First-principles data

- a-InGaZnO (In:Ga:Zn = 3:2:1), O atom (bonded to 2 In, 1 Ga and 1 Zn; 3.51 Å from the defect) at an O vacancy holding one H (charge -1; as H on metal; the missing O was bonded to 1 In and 2 Ga; nearest metals Ga at 1.8 Å, In at 2.4 Å, Ga at 2.8 Å, In at 3.4 Å and Ga at 3.5 Å): LAK on r²SCAN geometries (remark: such values missed their lab check; a learned potential made the glass; it may ionize in a larger cell; metals trap two of the electrons, and in HSE06 such forms are almost never as stable as charge +1) quadrupole coupling C_Q of ¹⁷O 2.17 MHz
- a-InGaZnO (In:Ga:Zn = 2:1:2), O atom (bonded to 2 In and 1 Ga; 3.90 Å from the defect) at interstitial H (charge -1; as a hydroxyl; nearest metals Zn at 2.4 Å, In at 2.5 Å, Zn at 2.7 Å, In at 2.9 Å and In at 3.0 Å): HSE06 on r²SCAN geometries (remark: such values missed their lab check; a learned potential made the glass; it may ionize in a larger cell; metals trap two of the electrons, and in HSE06 such forms are almost never as stable as charge +1) quadrupole coupling C_Q of ¹⁷O 5.52 MHz
- amorphous Ga-Zn oxide (Ga:Zn = 2:1), O atom (bonded to 2 Ga and 1 Zn; 2.96 Å from the defect) at interstitial H (charge -1; as a hydroxyl; nearest metals Ga at 2.4 Å, Ga at 2.4 Å, Ga at 2.7 Å, Zn at 2.8 Å and Ga at 3.1 Å): LAK on r²SCAN geometries (remark: such values missed their lab check; a learned potential made the glass; metals trap two of the electrons; includes a lasting rearrangement of the glass) quadrupole coupling C_Q of ¹⁷O 5.32 MHz
- a-InGaZnO (In:Ga:Zn = 4:1:1), O atom (bonded to 3 In; to 3 In and 1 Ga without the defect; 2.73 Å from the defect) at an O vacancy holding one H (charge -1; as H on metal; the missing O was bonded to 1 In and 2 Ga; nearest metals Ga at 1.6 Å, In at 1.7 Å, Ga at 2.1 Å, In at 3.5 Å and In at 3.6 Å): HSE06 on r²SCAN geometries (remark: such values missed their lab check; a learned potential made the glass; it may ionize in a larger cell; metals trap two of the electrons, and in HSE06 such forms are almost never as stable as charge +1) quadrupole coupling C_Q of ¹⁷O 3.03 MHz
- amorphous In-Ga mixed oxide with a molar In-to-Ga ratio of 1:5, O atom (bonded to 1 In and 2 Ga at 1.82 to 2.05 Å), pristine structure from quench run 5: r²SCAN with semicore states (remark: such values missed their lab check; a learned potential made the glass; the sign means little, as η is near 1) quadrupole coupling C_Q of ¹⁷O 4.79 MHz
- amorphous Ga-Zn mixed oxide with a molar Ga-to-Zn ratio of 1:2, O atom (bonded to 2 Ga and 2 Zn; 3.57 Å from the defect) at an O vacancy with one H 2.6 Å away (charge -1; as H on metal; the missing O was bonded to 4 Zn; the metals nearest to the vacant site are Zn at 1.5 Å, Zn at 1.6 Å, Zn at 1.8 Å, Zn at 2.1 Å and Zn at 3.5 Å): r2SCAN meta-GGA (remark: such values missed their lab check; a learned potential made the glass; metals trap two of the electrons, and in HSE06 such forms are almost never as stable as charge +1) quadrupole coupling C_Q of ¹⁷O -3.40 MHz, field-gradient asymmetry η 0.29
- low-density amorphous structure of InGaZnO4 at 5.53 grams per cubic centimetre, O atom (bonded to 1 In and 2 Ga; 2.85 Å from the defect) at an O vacancy (charge 0; the missing O was bonded to 2 In and 2 Ga; nearest metals Ga at 1.8 Å, In at 1.9 Å, Ga at 2.4 Å, In at 2.6 Å and Ga at 3.4 Å): LAK on r²SCAN geometries (remark: such values missed their lab check; a learned potential made the glass) quadrupole coupling C_Q of ¹⁷O 5.18 MHz
- amorphous In-Ga mixed oxide with a molar In-to-Ga ratio of 2:1, O atom (bonded to 3 In and 1 Ga; 3.70 Å from the defect) at an O vacancy (charge +2; the missing O was bonded to 4 In; nearest metals In at 2.2 Å, In at 2.3 Å, In at 2.3 Å, In at 2.5 Å and In at 3.6 Å): HSE06 on r²SCAN geometries (remark: such values missed their lab check; a learned potential made the glass; the sign means little, as η is near 1) quadrupole coupling C_Q of ¹⁷O -1.11 MHz
- a-InGaZnO (In:Ga:Zn = 3:1:1), O atom (bonded to 4 In; 2.93 Å from the defect) at interstitial H (charge -1; as H on metal; nearest metals Zn at 1.9 Å, In at 1.9 Å, In at 2.1 Å, In at 3.1 Å and In at 3.2 Å): r2SCAN meta-GGA (remark: such values missed their lab check; a learned potential made the glass; usually not the lowest form at this charge; includes a lasting rearrangement of the glass) quadrupole coupling C_Q of ¹⁷O 2.34 MHz, field-gradient asymmetry η 0.53
- amorphous In-Zn oxide (In:Zn = 1:5), O atom (bonded to 4 Zn at 1.94 to 2.06 Å), defect-free, quenched sample 4: LAK on r²SCAN geometries (remark: such values missed their lab check; a learned potential made the glass) quadrupole coupling C_Q of ¹⁷O -1.57 MHz
- amorphous Ga-Zn mixed oxide with a molar Ga-to-Zn ratio of 1:1, O atom (bonded to 2 Ga and 1 Zn; 2.96 Å from the defect) at an O vacancy (charge 0; the missing O was bonded to 2 Ga and 1 Zn; nearest metals Zn at 1.4 Å, Ga at 1.7 Å, Ga at 3.0 Å, Ga at 3.1 Å and Ga at 3.4 Å): r2SCAN meta-GGA (remark: such values missed their lab check; a learned potential made the glass) quadrupole coupling C_Q of ¹⁷O 5.82 MHz, field-gradient asymmetry η 0.62
- amorphous Ga-Zn mixed oxide with a molar Ga-to-Zn ratio of 1:5, O atom (bonded to 1 Ga and 3 Zn; 3.21 Å from the defect) at an O vacancy holding two H (charge 0; as two H on metals; the missing O was bonded to 1 Ga and 3 Zn; nearest metals Ga at 1.6 Å, Zn at 2.1 Å, Zn at 2.2 Å, Zn at 3.0 Å and Zn at 3.5 Å): r2SCAN meta-GGA (remark: such values missed their lab check; a learned potential made the glass; includes a lasting rearrangement of the glass) quadrupole coupling C_Q of ¹⁷O 2.88 MHz, field-gradient asymmetry η 0.23
- amorphous In-Ga mixed oxide with a molar In-to-Ga ratio of 1:2, O atom (bonded to 2 In and 2 Ga at 1.86 to 2.36 Å), pristine structure from quench run 8: r²SCAN with semicore states (remark: such values missed their lab check; a learned potential made the glass) quadrupole coupling C_Q of ¹⁷O -2.70 MHz
- a-InGaZnO (In:Ga:Zn = 2:1:3), O atom (bonded to 1 In and 4 Zn at 1.96 to 2.31 Å), pristine structure from quench run 6: r²SCAN with semicore states (remark: such values missed their lab check; a learned potential made the glass; the sign means little, as η is near 1) quadrupole coupling C_Q of ¹⁷O -1.44 MHz
- amorphous In-Zn oxide (In:Zn = 5:1), O atom (bonded to 3 In; 3.52 Å from the defect) at an O vacancy holding one H (charge +1; as H on metal; the missing O was bonded to 3 In; nearest metals In at 2.0 Å, In at 2.0 Å, In at 2.2 Å, Zn at 3.3 Å and In at 3.6 Å): LAK on r²SCAN geometries (remark: such values missed their lab check; a learned potential made the glass) quadrupole coupling C_Q of ¹⁷O 3.13 MHz
- amorphous In-Ga mixed oxide with a molar In-to-Ga ratio of 1:1, O atom (bonded to 1 In and 2 Ga; to 2 In and 2 Ga without the defect; 4.00 Å from the defect) at interstitial H (charge -1; as a hydroxyl; nearest metals Ga at 2.6 Å, In at 2.7 Å, In at 2.9 Å, In at 2.9 Å and Ga at 2.9 Å): r2SCAN meta-GGA (remark: such values missed their lab check; a learned potential made the glass; metals trap two of the electrons, and in HSE06 such forms are almost never as stable as charge +1) quadrupole coupling C_Q of ¹⁷O 4.02 MHz, field-gradient asymmetry η 0.44
- Ga2O3 in the amorphous phase, O atom (bonded to 3 Ga; 2.84 Å from the defect) at interstitial H (charge -1; as H on metal; nearest metals Ga at 1.6 Å, Ga at 1.8 Å, Ga at 3.3 Å, Ga at 3.3 Å and Ga at 3.4 Å): LAK on r²SCAN geometries (remark: such values missed their lab check; a learned potential made the glass; usually not the lowest form at this charge) quadrupole coupling C_Q of ¹⁷O 4.83 MHz
- amorphous In-Zn mixed oxide with a molar In-to-Zn ratio of 1:1, O atom (bonded to 3 In and 1 Zn; 3.81 Å from the defect) at interstitial H (charge -1; as H on metal; nearest metals In at 1.9 Å, In at 2.0 Å, In at 2.6 Å, In at 3.2 Å and In at 3.5 Å): HSE06 on r²SCAN geometries (remark: such values missed their lab check; a learned potential made the glass; usually not the lowest form at this charge) quadrupole coupling C_Q of ¹⁷O 3.25 MHz
- a-InGaZnO (In:Ga:Zn = 1:4:1), O atom (bonded to 2 Ga and 1 Zn at 1.83 to 1.97 Å), pristine structure from quench run 4: LAK on r²SCAN geometries (remark: such values missed their lab check; a learned potential made the glass) quadrupole coupling C_Q of ¹⁷O 3.49 MHz
- amorphous In-Zn oxide (In:Zn = 2:1), O atom (bonded to 3 In and 1 Zn; 2.68 Å from the defect) (the lower in coupling of 2 such) at an O vacancy holding two H (charge 0; as two H on metals; the missing O was bonded to 4 In; nearest metals In at 1.9 Å, In at 2.1 Å, In at 2.4 Å, In at 2.6 Å and In at 3.4 Å): r2SCAN meta-GGA (remark: such values missed their lab check; a learned potential made the glass; the sign means little, as η is near 1) quadrupole coupling C_Q of ¹⁷O -2.64 MHz, field-gradient asymmetry η 0.97
- a-InGaZnO (In:Ga:Zn = 2:3:1), O atom (bonded to 2 In and 1 Ga; to 3 In and 1 Ga without the defect; 2.91 Å from the defect) at interstitial H (charge +1; as a hydroxyl; nearest metals Ga at 2.6 Å, Zn at 2.6 Å, In at 2.7 Å, In at 2.7 Å and In at 2.7 Å): LAK on r²SCAN geometries (remark: such values missed their lab check; a learned potential made the glass; the structure isn't a minimum in HSE06; includes a lasting rearrangement of the glass) quadrupole coupling C_Q of ¹⁷O 3.20 MHz
- a-InGaZnO (In:Ga:Zn = 1:2:1), O atom (bonded to 1 In, 1 Ga and 1 Zn; 3.12 Å from the defect) at interstitial H (charge -1; as H on metal; nearest metals Ga at 1.6 Å, Ga at 2.7 Å, Zn at 2.7 Å, Zn at 3.0 Å and Zn at 3.3 Å): LAK on r²SCAN geometries (remark: such values missed their lab check; a learned potential made the glass; usually not the lowest form at this charge) quadrupole coupling C_Q of ¹⁷O 4.52 MHz
- amorphous In-Ga-Zn oxide (In:Ga:Zn = 1:3:6), O atom (bonded to 4 Zn; 2.97 Å from the defect) at two interstitial H from a split H2 (charge 0; as one H on metal and a hydroxyl; the metals nearest to either H are Zn at 1.7 Å, Zn at 1.8 Å, Ga at 2.3 Å, Zn at 2.5 Å and In at 2.7 Å): LAK on r²SCAN geometries (remark: such values missed their lab check; a learned potential made the glass) quadrupole coupling C_Q of ¹⁷O -1.90 MHz
- amorphous Ga-Zn mixed oxide with a molar Ga-to-Zn ratio of 5:1, O atom (bonded to 3 Ga; 2.59 Å from the defect) at interstitial H (charge -1; as H on metal; nearest metals Ga at 1.7 Å, Zn at 1.7 Å, Ga at 3.0 Å, Ga at 3.1 Å and Ga at 3.2 Å): LAK on r²SCAN geometries (remark: such values missed their lab check; a learned potential made the glass; usually not the lowest form at this charge; includes a lasting rearrangement of the glass) quadrupole coupling C_Q of ¹⁷O -2.81 MHz